First-principles data

| formula | symmetry | case | functional | remark | result |
|---|---|---|---|---|---|
| Ti8Ge | I4/mmm | +2% uniaxial strain along [110] | v2-sregTM | - | DOS within ~0.2 eV of E_F 1.236 states/eV per atom |
| LaMoN3 | P21/m | +1% biaxial strain in the (001) plane | r2SCAN | doubtful | hole effective mass (harmonic mean over directions) 1.083 m_e |